DFT results

(10-10) AlIrTa surface (No. 189), 19.3 Å film | PET-MAD-S 1.6 (machine-learned potential) | surface energy γ: 2.56 J/m^2
PtAu (P4/nmm), (101) surface, 10.6 Å film | BEEF-vdW (remark: doubtful: it includes the strain energy of another functional's geometry) | surface energy γ: 1.15 J/m^2
(11-20) ordered LiNbSe1.5S0.5 surface (No. 156), 8.6 Å film | r2SCAN+D3(BJ)-ATM | surface energy γ: 1.49 J/m^2
La2NiSn4 (Amm2), (110) surface, 4.8 Å film | r2SCAN+rVV10 (remark: doubtful: it includes the strain energy of another functional's geometry) | surface energy γ: 1.13 J/m^2